First-principles data

Ca4HfTa3N8 [R-3m] by DFT-r2SCAN → DOS at the Fermi level (SOC included) 0.26 per eV per atom, atomization energy per atom with SOC 6.23 eV/atom
Ca2RhSn6 [Amm2, #38] by DFT-r2SCAN → optical dielectric constant (real part, 633 nm) -2.9, ε_2 at 633 nm 15
La2PdAgZn4 [Amm2, #38] by DFT-r2SCAN → electronic density of states at the Fermi level N(E_F) 0.47 per eV per atom
Mg14NiMnO16 [P4/mmm, #123] by r2SCAN+U → shear modulus G 127 GPa, E-modulus 304 GPa, Poisson coefficient 0.20, density 3.92 g/cc, bulk modulus 168 GPa, universal anisotropy index A^U 0.13
Mg2Ag3Ga2 [Immm, #71] by DFT-r2SCAN → product of resistivity and electron mean free path along the least favourable axis 13.7 ×10⁻¹⁶ Ω m²
CaCu2Zn10 [Fmmm] by DFT-r2SCAN → R at λ = 450 nm 68 %, R at λ = 550 nm 71 %, R at λ = 633 nm 73 %, R at λ = 650 nm 73 %
CuMnS4 [P2_1/c, #14] by DFT-r2SCAN → elastic stiffness C46 0.3 GPa
BiSc6Se4 [Cmcm, #63] by DFT-r2SCAN → density 5.52 g/cc
GaTiV3Se8 [R3m, #160] by DFT-r2SCAN → Curie transition temperature 91 K, T_MFA 816 K, Curie–Weiss temperature 816 K, magnon bandwidth W 316 meV
Ta3MoZn8 [P3m1, #156] by DFT-r2SCAN → bare Drude plasma energy 3.12 eV, smallest eigenvalue of the unscreened plasma frequency tensor 2.74 eV, lowest bulk plasmon energy 17.55 eV, localized surface plasmon resonance quality factor −ε_1/ε_2 at 633 nm 0.02, percentage of solar radiation absorbed by an opaque slab 43 %, visible transmittance T_vis at a film thickness of 10 nm 22 %
K3La2CeS6 [C2/m, #12] by r2SCAN+rVV10 shifted to the HSE06 gap → static refractive index n(0) 1.99, ion-clamped dielectric constant 3.96, n at 589 nm 2.04, birefringence in the long-wavelength limit 0.097, Δn at 589 nm 0.111, Abbe number V_d 26
La4InAl3 [R-3m, #166] by DFT-r2SCAN → bare Drude plasma energy 3.10 eV, smallest eigenvalue of the unscreened plasma frequency tensor 2.99 eV, lowest bulk plasmon energy 11.84 eV, localized surface plasmon resonance quality factor −ε_1/ε_2 at 633 nm 0.19, percentage of solar radiation absorbed by an opaque slab 38 %, visible transmittance T_vis at a film thickness of 10 nm 18 %
Tl2InSnBr5 [Cmc21], 119Sn Mössbauer spectrum by r2SCAN+rVV10 → isomeric shift of Sn referred to CaSnO3 or SnO2 4.19 mm/s, nuclear quadrupole splitting of Sn 0.18 mm/s, V_zz at the Sn nucleus -2.15 ×10²¹ V/m², quadrupole asymmetry parameter for tin 0.25
Ba4HfN4 [P-1, #2] by DFT-r2SCAN → minimum Hf–N interatomic distance 2.06 Å, minimum Ba–N interatomic distance 2.64 Å
La5NiRe3O16 [P-1, #2] by r2SCAN+U → N_V (300 K) 2.4e+20 cm^-3, energy separation to the next valence band of the same spin 0.20 eV, E_VBM − E_VBM(opposite spin) 0.31 eV
HgHfGeO5 [C2/c] by DFT-r2SCAN → electron effective mass along b 0.39 m0, electron mass in a direction 14° away from the perpendicular to the b–c plane 0.48 m0, electron effective mass at 14° from the c axis 0.61 m0
V2CrPd6 [Fmmm, #69] by DFT-r2SCAN → net magnetization 0.00 Bohr magnetons per atom
CaYAuSe3 [P21/m] by DFT-r2SCAN → shear modulus G 22.0 GPa, E-modulus 57.7 GPa, Poisson coefficient 0.31, density 6.32 g/cc, bulk modulus 50.7 GPa, universal anisotropy index A^U 1.6
ThSe2I2 [P-1] by r2SCAN+rVV10 → calculated minimum direct band gap 2.15 eV, calculated band-gap energy (incl. SOC) 2.08 eV
KAgNi2F6 [P4/mmm, #123] by r2SCAN+U shifted to the HSE06 gap → static refractive index n(0) 1.59, ion-clamped dielectric constant 2.54, n at 589 nm 1.61, birefringence in the long-wavelength limit 0.002, Δn at 589 nm 0.003, Abbe number V_d 56
GdPtAl [Pnma] by DFT-r2SCAN → average volume of gadolinium atoms by Bader partitioning 17.3 Å3, average volume of platinum atoms by Bader partitioning 33.0 Å3, average volume of aluminum atoms by Bader partitioning 9.6 Å3
ZrTiCo4 [F-43m, #216] by DFT-r2SCAN → enthalpy of formation -0.22 eV/atom
Sr3Ni2O6 [I4/mmm, #139] by DFT-HSE06 → magnitude of the largest Ni magnetic moment within atomic spheres 0.99 Bohr magnetons, magnitude of the largest O magnetic moment within atomic spheres 0.12 Bohr magnetons
EuNbO4 [C2/c] by DFT-r2SCAN → shear modulus G 59.2 GPa, E-modulus 155 GPa, Poisson coefficient 0.31, density 6.69 g/cc, bulk modulus 133 GPa, universal anisotropy index A^U 0.64